{"compound": "Sr3Cu2Zn2As4", "space_group": "P-3m1", "system": "Hg substituting for Cu, 1 in 6", "method": "DFT-r2SCAN", "cell length a [Å]": 4.266, "c-axis length [Å]": 15.94, "average bond length at the dopant site (3 nearest neighbors) [Å]": 2.653, "lattice volume change on a per-atom basis [%]": 2.240}
{"compound": "D019 Ni3Sn", "system": "Sb substitutional on Sn, on 1 of 6 sublattice sites", "method": "DFT-r2SCAN", "cell length a [Å]": 5.241, "c-axis length [Å]": 4.214, "average bond length at the dopant site (12 nearest neighbors) [Å]": 2.618, "lattice volume change on a per-atom basis [%]": -0.017}
{"compound": "Al3B5P5As3", "space_group": "P3m1", "system": "Hg substituting for Al (site 2 of 3), 1 in 9", "method": "DFT-r2SCAN", "cell length a [Å]": 3.468, "c-axis length [Å]": 23.97, "average bond length at the dopant site (4 nearest neighbors) [Å]": 2.431, "lattice volume change on a per-atom basis [%]": 0.103}
{"compound": "orthorhombic MgSiN2", "space_group": "Pna21", "system": "Pd substituting for Si, 1 in 8", "method": "DFT-r2SCAN", "cell length a [Å]": 5.353, "lattice constant b [Å]": 6.491, "c-axis length [Å]": 5.021, "average bond length at the dopant site (4 nearest neighbors) [Å]": 2.018, "lattice volume change on a per-atom basis [%]": 3.068}
{"compound": "Fe2Co3Pd", "space_group": "P3m1", "system": "Ni substituting for Co (site 3 of 3), 16.7% Ni", "method": "DFT-PBEsol", "cell length a [Å]": 2.540, "c-axis length [Å]": 12.34, "average bond length at the dopant site (12 nearest neighbors) [Å]": 2.544, "lattice volume change on a per-atom basis [%]": -0.136}
{"compound": "BaV2P2", "space_group": "I4/mmm", "system": "Cr substituting for V, 1 in 10", "method": "DFT-r2SCAN", "cell length a [Å]": 3.795, "c-axis length [Å]": 13.62, "average bond length at the dopant site (8 nearest neighbors) [Å]": 2.509, "lattice volume change on a per-atom basis [%]": -0.699}
{"compound": "Nb3AsTe3", "space_group": "P63/m", "system": "Pb substituting for As, 1 in 6", "method": "DFT-r2SCAN", "cell length a [Å]": 10.52, "c-axis length [Å]": 3.633, "average bond length at the dopant site (6 nearest neighbors) [Å]": 2.873, "lattice volume change on a per-atom basis [%]": 1.980}
{"compound": "Ta2CrSe4Te2", "space_group": "P3m1, no. 156", "method": "rVV10", "remark": "not the ground state; doubtful", "cell length a [Å]": 3.503, "c-axis length [Å]": 20.47}
{"compound": "Mo3B2 (molybdenum boride)", "space_group": "P4/mbm, no. 127", "system": "Al substitutional on Mo (6-fold site), on 1 of 18 sublattice sites", "method": "DFT-r2SCAN", "cell length a [Å]": 5.991, "c-axis length [Å]": 3.156, "average bond length at the dopant site (6 nearest neighbors) [Å]": 2.374, "lattice volume change on a per-atom basis [%]": -0.310}
{"compound": "Ga2Se3 (gallium selenide)", "space_group": "I41md, no. 109", "method": "DFT-HSE06", "cell length a [Å]": 7.125, "c-axis length [Å]": 11.18, "crystal density [g/cm³]": 4.406, "mean NN distance [Å]": 2.383, "Ga–neighbour distance averaged over the 4 closest atoms [Å]": 2.431}
{"compound": "NbWV2O8 (niobium tungsten vanadium oxide)", "space_group": "Cm, no. 8", "system": "N substitutional on O (site 4 of 8), on 1 of 24 sublattice sites", "method": "DFT-r2SCAN", "cell length a [Å]": 12.37, "lattice constant b [Å]": 3.877, "c-axis length [Å]": 6.585, "average bond length at the dopant site (4 nearest neighbors) [Å]": 2.015, "lattice volume change on a per-atom basis [%]": -0.516}
{"compound": "Rb3RhH6", "space_group": "Fm-3m", "system": "Ba substituting for Rb (6-fold site), 1 in 12", "method": "DFT-r2SCAN", "cell length a [Å]": 8.693, "average bond length at the dopant site (6 nearest neighbors) [Å]": 2.640, "lattice volume change on a per-atom basis [%]": -0.078}
{"compound": "Pt2Sn3 intermetallic", "space_group": "P63/mmc, no. 194", "system": "Ag substitutional on Pt, 25% Ag-doped", "method": "DFT-r2SCAN", "cell length a [Å]": 4.422, "c-axis length [Å]": 13.19, "average bond length at the dopant site (8 nearest neighbors) [Å]": 2.909, "lattice volume change on a per-atom basis [%]": 3.420}
{"compound": "ScNiCuSn intermetallic", "space_group": "F-43m, no. 216", "method": "DFT-r2SCAN", "cell length a [Å]": 6.288, "crystal density [g/cm³]": 7.637, "mean NN distance [Å]": 2.723, "Ni–neighbour distance averaged over the 8 closest atoms [Å]": 2.723}
{"compound": "ZrPtSe2Te2", "space_group": "P-3m1, no. 164", "method": "r²SCAN+rVV10", "cell length a [Å]": 3.890, "c-axis length [Å]": 12.07}
{"compound": "Rb2PbSnF6", "space_group": "R3", "system": "O substituting for F (next to 1 Sn), 1 in 24", "method": "DFT-PBEsol", "cell length a [Å]": 6.718, "c-axis length [Å]": 15.24, "mean distance between the dopant and the closest atom [Å]": 2.021, "lattice volume change on a per-atom basis [%]": -2.322}
{"compound": "SrInB2O6", "space_group": "R-3", "method": "DFT-r2SCAN", "cell length a [Å]": 5.005, "c-axis length [Å]": 17.29}
{"compound": "Y6CuSe3S2", "space_group": "C2/m, no. 12", "system": "P substitutional on S, on 1 of 8 sublattice sites", "method": "DFT-r2SCAN", "cell length a [Å]": 6.954, "lattice constant b [Å]": 12.04, "c-axis length [Å]": 7.018, "average bond length at the dopant site (6 nearest neighbors) [Å]": 2.779, "lattice volume change on a per-atom basis [%]": 0.248}
{"compound": "Ga3As2Sb", "space_group": "P31m, no. 157", "system": "Te substitutional on As (site 2 of 2), on 1 of 12 sublattice sites", "method": "DFT-r2SCAN", "cell length a [Å]": 7.183, "c-axis length [Å]": 6.783, "average bond length at the dopant site (4 nearest neighbors) [Å]": 2.741, "lattice volume change on a per-atom basis [%]": 2.338}
{"compound": "KCuFCl2", "space_group": "I4/mcm", "method": "DFT-r2SCAN", "cell length a [Å]": 7.147, "c-axis length [Å]": 7.761, "crystal density [g/cm³]": 3.226, "mean NN distance [Å]": 2.316, "minimum atomic pair distance r_min [Å]": 1.940}
{"compound": "tetragonal SrTiO3", "space_group": "I4/mcm", "system": "Pd substituting for Ti, 1 in 8", "method": "DFT-r2SCAN", "cell length a [Å]": 5.516, "c-axis length [Å]": 7.840, "average bond length at the dopant site (6 nearest neighbors) [Å]": 1.983, "lattice volume change on a per-atom basis [%]": 0.072}
{"compound": "V2SnO6 (vanadium tin oxide)", "space_group": "P-31m, no. 162", "method": "DFT-r2SCAN", "cell length a [Å]": 4.886, "c-axis length [Å]": 4.519, "crystal density [g/cm³]": 5.627, "mean NN distance [Å]": 1.935, "minimum atomic pair distance r_min [Å]": 1.917}
{"compound": "CsCl-type RuSi", "system": "As substitutional on Ru, on 1 of 16 sublattice sites", "method": "DFT-r2SCAN", "cell length a [Å]": 2.935, "average bond length at the dopant site (8 nearest neighbors) [Å]": 2.630, "lattice volume change on a per-atom basis [%]": 1.951}
{"compound": "AlPSSe3", "space_group": "P1, no. 1", "system": "I substitutional on S, on 1 of 8 sublattice sites", "method": "DFT-HSE06", "cell length a [Å]": 5.926, "lattice constant b [Å]": 5.953, "c-axis length [Å]": 6.204, "average bond length at the dopant site (2 nearest neighbors) [Å]": 2.747, "lattice volume change on a per-atom basis [%]": 2.468}
{"compound": "Ga2GeS", "space_group": "I-42d, no. 122", "system": "As substitutional on Ge, on 1 of 8 sublattice sites", "method": "DFT-r2SCAN", "cell length a [Å]": 5.605, "c-axis length [Å]": 11.34, "average bond length at the dopant site (4 nearest neighbors) [Å]": 2.466, "lattice volume change on a per-atom basis [%]": 0.891}
{"compound": "Au9CuIn2 intermetallic", "space_group": "P4/mmm, no. 123", "method": "DFT-r2SCAN", "cell length a [Å]": 4.140, "c-axis length [Å]": 12.34}
{"compound": "InSbTe2", "space_group": "P21/m, no. 11", "method": "rVV10", "cell length a [Å]": 4.550, "lattice constant b [Å]": 4.571, "c-axis length [Å]": 13.02, "crystal density [g/cm³]": 6.115, "mean NN distance [Å]": 3.048, "lattice angle β of the conventional cell [deg]": 99.45}
{"compound": "HfZr3S8 (hafnium zirconium sulfide)", "space_group": "R-3m, no. 166", "method": "HSE06+D3", "cell length a [Å]": 7.304, "c-axis length [Å]": 18.38, "crystal density [g/cm³]": 4.156, "mean NN distance [Å]": 2.542, "average interlayer spacing [Å]": 6.127}
{"compound": "hcp Co", "space_group": "P63/mmc, no. 194", "system": "Ti on a lattice site, 4.17% Ti-doped", "method": "DFT-PBEsol", "remark": "doubtful", "cell length a [Å]": 2.465, "c-axis length [Å]": 3.988, "average bond length at the dopant site (12 nearest neighbors) [Å]": 2.497, "lattice volume change on a per-atom basis [%]": 1.194}
{"compound": "FeNiSe4 (iron nickel selenide)", "space_group": "C2/m, no. 12", "system": "Co substitutional on Ni, on 1 of 6 sublattice sites", "method": "r²SCAN+rVV10", "cell length a [Å]": 12.07, "lattice constant b [Å]": 3.525, "c-axis length [Å]": 6.136, "average bond length at the dopant site (6 nearest neighbors) [Å]": 2.368, "lattice volume change on a per-atom basis [%]": 0.543}
{"compound": "RhPt2Zn intermetallic", "space_group": "I4/mmm, no. 139", "method": "DFT-r2SCAN", "cell length a [Å]": 3.879, "c-axis length [Å]": 7.702, "crystal density [g/cm³]": 16.00, "mean NN distance [Å]": 2.733, "minimum atomic pair distance r_min [Å]": 2.733}
{"compound": "Mo3Ni intermetallic", "space_group": "Pm-3n, no. 223", "system": "Pb substitutional on Mo, on 1 of 24 sublattice sites", "method": "DFT-r2SCAN", "cell length a [Å]": 4.884, "average bond length at the dopant site (14 nearest neighbors) [Å]": 2.898, "lattice volume change on a per-atom basis [%]": 1.694}